the reaction (CH3)2NNH2* → N(CH3)2* + NH2* on Rh(111) precovered with 1.9 (MeCp) per nm² (in-plane cell area 1.57 nm²) was studied in rev-vdW-DF2, where its breaking N–N bond length in the transition state equals 1.95 Å, its magnitude of the TS imaginary frequency with the slab atoms held fixed equals 245 cm⁻¹, its Q_ads^TS (Bader, net) equals -0.07 e and its ΔE_ZPE‡ for the forward reaction equals -0.09 eV.

the reaction N2H4* → 2 NH2* on Ir(211) precovered with 1.6 (Cp) per nm² (1.82 nm² cell) was studied in rev-vdW-DF2, where its breaking N–N bond length in the transition state equals 1.74 Å, its magnitude of the TS imaginary frequency with the slab atoms held fixed equals 463 cm⁻¹, its Q_ads^TS (Bader, net) equals 0.07 e and its ΔE_ZPE‡ for the forward reaction equals -0.08 eV.

Within rev-vdW-DF2, the reaction N2O* → NO* + N* on Ru(0001) precovered with 2.9 PF3 per nm² (1.02 nm² cell) is found to have a breaking N–N bond length in the transition state of 1.62 Å, a magnitude of the TS imaginary frequency with the slab atoms held fixed of 340 cm⁻¹, a Q_ads^TS (Bader, net) of -1.16 e and a ΔE_ZPE‡ for the forward reaction of -0.03 eV.